low-density non-crystalline InGaZnO$_{4}$ (mass density 5.24 g/cm³), O atom (bonded to 1 In and 2 Zn at 1.91 to 2.05 Å), defect-free, melt-quenched sample 1 by HSE06 on r2SCAN geometries (remark: such values missed their lab check; a learned potential made the glass; the sign means little, as η is near 1) => C_Q(¹⁷O) -4.58 MHz